DFT results

Crystal & Space group & Case & Theory & Remark & Electron affinity [eV] \\
\hline
cubic antiperovskite Ca₃GeO (110) surface & - & outermost layer half a layer of Ca, subsurface CaGeO, from the bulk band edges & r2SCAN & The ionisation energy lies outside the usual range, so it may be wrong & 1.37 \\
ordered CdTe₀.₂₅Se₀.₇₅ (001) surface & Pmm2 & outermost layer half a layer of Cd, subsurface 2 Se, from the bulk band edges & r2SCAN+rVV10 & - & 4.61 \\
RbSb2 & C2/m & (20-1) surface, ending in Rb over Sb, from the bulk band edges & HSE06 & - & 2.07 \\
Ag₂HgSiS₄ (120) surface & Pmn2₁ & outermost layer Ag, subsurface S, Hg (out of HgS), S (out of HgS) and S, from the bulk band edges & HSE06 & - & 4.29 \\
Ba₂CrO₅ (201̄) surface & C2/m & outermost layer 2 O, subsurface Cr, from the bulk band edges & HSE06 & - & 3.11 \\
YAgTeS (101̄4) surface & R3̄m & outermost layer S, subsurface Ag, from the bulk band edges & HSE06 & - & 3.20 \\
silver orthosilicate (Ag₄SiO₄) & P4₂/n & (100) surface plane, outermost layer Ag (out of AgO), subsurface O (out of AgO), Ag, O, Si, O, Ag, AgO, AgO and Ag, from the bulk band edges & HSE06 & - & 4.01 \\
BiHfSbO₆ (101̄0) surface & P3̄1c & outermost layer half a layer of Bi₂O₄, subsurface HfSb, from the bulk band edges & HSE06 & - & 3.06 \\